We ran PBEsol on a (11-20) slab of rhombohedral NiTeS2 (space group R-3m) (t_film = 5.1 Å) and found that its surface formation energy is 0.48 J m-2.
We ran HSE06 on monoclinic Mg5CdHg2Se8 (space group Cm) and found that its avg. distance from Cd to its 4 NNs is 2.658 angstrom and its avg. distance from Mg to its 4 NNs is 2.588 angstrom.
We ran PET-MAD-S 1.6 (machine-learned potential) on a (100) slab of tetragonal LaCuZnGa2 (space group I-4m2) (t_film = 6.4 Å) and found that its surface formation energy is 1.30 J m-2.
When triclinic Al5Ga3Ge4O20 (space group P1) is calculated with HSE06, the calculated energy gap is 5.17 eV.
We ran optB88-vdW on a selenium-for-tellurium substitution (site 3 of 4) in trigonal GeBi4Te7 (space group P-3m1) (on 1 of 21 sublattice sites) (remark: doubtful: it includes the strain energy of another functional's geometry) and found that its energy of substitution is -0.15 eV.
We ran EV93 on the (0001) surface of NbNi3 (space group R-3m) (6.4 Å film) and found that its DOS within ~0.2 eV of EF is 0.657 states/eV per atom.
When a vanadium-for-molybdenum substitution (6-fold site) in monoclinic WMo9Ge6 (space group C2) (on 1 of 18 sublattice sites) is calculated with vdW-DF-cx, the DOS within ~0.4 eV of EF is 0.674 states/eV per atom.
When a (001) slab of cubic YGaF6 (space group Fm-3m) (t_film = 12.2 Å) is calculated with HISS, the valence band maximum below the vacuum level is 11.04 eV.
We ran N12 on a lutetium-for-titanium substitution in B2 TiCo (on 1 of 16 sublattice sites) and found that its DOS within ~0.4 eV of EF is 1.208 states/eV per atom, its spin polarization near the Fermi level is 7.94 %, its total spin moment per cell is 10.86 μB and its largest single-site spin moment (m_max) is 0.849 μB.
We ran AM05 on cubic Li3SrNb4O12 (space group Im-3) and found that its DOS within ~0.4 eV of EF is 0.146 states/eV per atom.
We ran HSE06 on SrCa7N4H4 (space group R3m) and found that its ΔHf is -0.78 eV atom⁻¹.
We ran HSE06 on trigonal NaTl2CrCl6 (space group P-3m1) and found that its cell parameter a is 7.109 angstrom, its c-axis length is 6.822 angstrom, its theoretical density is 3.873 g/cm3, its avg. NN distance rNN is 2.573 angstrom and its minimum distance between any two atoms is 2.359 angstrom.
We ran PBEsol on monoclinic NaRuBi2O6 (space group P21/c) (remark: not the ground state) and found that its volume per atom is 13.2 Å^3/atom.
We ran r2SCAN+SOC on a (010) slab of orthorhombic Ga2Al3PAs4 (space group Imm2) (t_film = 8.0 Å) (remark: doubtful: it includes the strain energy of another functional's geometry) and found that its surface formation energy is 0.82 J m-2.
We ran PBEsol on trigonal Y2HfN3 (space group P-3m1) and found that its DOS within ~0.4 eV of EF is 0.183 states/eV per atom.
When a (10-10) slab of C14 TiCr2 (space group P63/mmc) (t_film = 8.4 Å) is calculated with PBEsol, the DOS within ~0.2 eV of EF is 1.147 states/eV per atom.
When Zr3ZnIn2 (space group P4/mmm) is calculated with MACE-MPA-0 (machine-learned potential), the volume per atom is 21.0 Å^3/atom.
When hexagonal SrPdP (space group P63/mmc) is calculated with PBEsol, the ΔHf is -1.04 eV atom⁻¹.
When N substituting for O (next to 2 Ti) in Sr3NbTi2O9 (space group P-3m1) (1 in 27) is calculated with PBEsol, the energy of substitution is 3.24 eV.
When an isolated sheet of monoclinic TaPdNiTe3 (space group P21/m) (2 ML) is calculated with r2SCAN, the DOS within ~0.2 eV of EF is 0.342 states/eV per atom.
When monoclinic SnSe5 (space group C2/m) is calculated with r2SCAN+D3(BJ), the cell parameter a is 12.57 angstrom, the unit-cell parameter b is 3.803 angstrom and the c-axis length is 6.450 angstrom.
We ran HSEsol on a (010) slab of monoclinic YHf5N6 (space group C2/m) (t_film = 14.5 Å) (remark: doubtful) and found that its DOS within ~0.2 eV of EF is 0.282 states/eV per atom.
When tetragonal CaAg2GeSi (space group I4mm) is calculated with r2SCAN+SOC, the DOS within ~0.4 eV of EF is 0.297 states/eV per atom.
When a gallium-for-indium substitution (site 1 of 2) in tetragonal Au12CuIn3 (space group P4/mmm) (on 1 of 6 sublattice sites) is calculated with r2SCAN, the energy of substitution is 0.43 eV.